Calculated properties

1. Hf₃V₈In (R3m): r2SCAN meta-GGA electric field gradient (EFG) V_zz at indium nuclei -0.47 ×10²¹ V/m², asymmetry parameter η of the In EFG tensor 0.23, magnitude of the In quadrupole coupling constant 8.86 MHz, highest In NQR frequency 1.47 MHz
2. La12SnSi6 (Im-3): r2SCAN meta-GGA electric field gradient (EFG) V_zz at lanthanum nuclei 10.7 ×10²¹ V/m², asymmetry parameter η of the La EFG tensor 0.32, magnitude of the La quadrupole coupling constant 53.3 MHz, highest La NQR frequency 11.3 MHz, electric field gradient (EFG) V_zz at tin nuclei 0.00 ×10²¹ V/m², electric field gradient (EFG) V_zz at silicon nuclei -1.86 ×10²¹ V/m²
3. V₈Fe (I4/mmm): r2SCAN meta-GGA electric field gradient (EFG) V_zz at iron nuclei 2.77 ×10²¹ V/m², asymmetry parameter η of the Fe EFG tensor 0.00
4. SrNi3P3 (Pm-3n): r2SCAN meta-GGA electric field gradient (EFG) V_zz at strontium nuclei 0.00 ×10²¹ V/m², electric field gradient (EFG) V_zz at nickel nuclei 2.14 ×10²¹ V/m², asymmetry parameter η of the Ni EFG tensor 0.00, magnitude of the Ni quadrupole coupling constant 8.40 MHz, highest Ni NQR frequency 4.20 MHz, electric field gradient (EFG) V_zz at phosphorus nuclei 1.60 ×10²¹ V/m²
5. Sc₅PTe₅ (C2/m): r2SCAN+rVV10 electric field gradient (EFG) V_zz at phosphorus nuclei 2.96 ×10²¹ V/m², asymmetry parameter η of the P EFG tensor 0.27
6. HgGe2Br4 (Cm): r2SCAN+rVV10 electric field gradient (EFG) V_zz at germanium nuclei 8.48 ×10²¹ V/m², asymmetry parameter η of the Ge EFG tensor 0.62, magnitude of the Ge quadrupole coupling constant 40.2 MHz, highest Ge NQR frequency 6.49 MHz
7. TlAg₂RhBr₆ (R3̄): r2SCAN+rVV10 electric field gradient (EFG) V_zz at bromine nuclei 32.5 ×10²¹ V/m², asymmetry parameter η of the Br EFG tensor 0.18, magnitude of the Br quadrupole coupling constant 243 MHz, highest Br NQR frequency 122 MHz
8. Na₂Cu(CO₃)(SO₄) (P2₁/m): r2SCAN+U electric field gradient (EFG) V_zz at sodium nuclei 0.99 ×10²¹ V/m², asymmetry parameter η of the Na EFG tensor 0.94, magnitude of the Na quadrupole coupling constant 2.50 MHz, highest Na NQR frequency 1.42 MHz, electric field gradient (EFG) V_zz at copper nuclei -17.1 ×10²¹ V/m², asymmetry parameter η of the Cu EFG tensor 0.17
9. NiCu₃ (Pmmn): r2SCAN meta-GGA electric field gradient (EFG) V_zz at nickel nuclei 0.12 ×10²¹ V/m², asymmetry parameter η of the Ni EFG tensor 0.24, magnitude of the Ni quadrupole coupling constant 0.485 MHz, highest Ni NQR frequency 0.245 MHz
10. FeNiRh₂Pt (P2₁/m): r2SCAN meta-GGA electric field gradient (EFG) V_zz at iron nuclei -0.93 ×10²¹ V/m², asymmetry parameter η of the Fe EFG tensor 0.03, electric field gradient (EFG) V_zz at nickel nuclei 1.61 ×10²¹ V/m², asymmetry parameter η of the Ni EFG tensor 0.63, magnitude of the Ni quadrupole coupling constant 6.30 MHz, highest Ni NQR frequency 3.35 MHz
11. ScNb₂Pt₉ (P4/mmm): r2SCAN meta-GGA electric field gradient (EFG) V_zz at scandium nuclei 0.41 ×10²¹ V/m², asymmetry parameter η of the Sc EFG tensor 0.00, magnitude of the Sc quadrupole coupling constant 2.17 MHz, highest Sc NQR frequency 0.465 MHz, electric field gradient (EFG) V_zz at niobium nuclei 1.70 ×10²¹ V/m², asymmetry parameter η of the Nb EFG tensor 0.00
12. Y₂Cu₂Sn (Cmmm): r2SCAN meta-GGA electric field gradient (EFG) V_zz at tin nuclei 15.3 ×10²¹ V/m², asymmetry parameter η of the Sn EFG tensor 0.33
13. ScHf3 (P63/mmc): r2SCAN meta-GGA electric field gradient (EFG) V_zz at scandium nuclei 1.96 ×10²¹ V/m², asymmetry parameter η of the Sc EFG tensor 0.00, magnitude of the Sc quadrupole coupling constant 10.4 MHz, highest Sc NQR frequency 2.23 MHz, electric field gradient (EFG) V_zz at hafnium nuclei 11.5 ×10²¹ V/m², asymmetry parameter η of the Hf EFG tensor 0.57
14. Cs2KTaPo4 (I-42m): r2SCAN+rVV10 electric field gradient (EFG) V_zz at polonium nuclei 8.97 ×10²¹ V/m², asymmetry parameter η of the Po EFG tensor 0.15
15. Cd(HF2)2 (Fddd): r2SCAN meta-GGA electric field gradient (EFG) V_zz at cadmium nuclei 1.90 ×10²¹ V/m², asymmetry parameter η of the Cd EFG tensor 0.56, electric field gradient (EFG) V_zz at hydrogen nuclei 0.89 ×10²¹ V/m², asymmetry parameter η of the H EFG tensor 0.00, magnitude of the H quadrupole coupling constant 0.062 MHz, highest H NQR frequency 0.046 MHz
16. MgAuIn (P6̄2m): r2SCAN meta-GGA electric field gradient (EFG) V_zz at magnesium nuclei -0.38 ×10²¹ V/m², asymmetry parameter η of the Mg EFG tensor 0.01, magnitude of the Mg quadrupole coupling constant 1.81 MHz, highest Mg NQR frequency 0.543 MHz, electric field gradient (EFG) V_zz at indium nuclei 9.92 ×10²¹ V/m², asymmetry parameter η of the In EFG tensor 0.24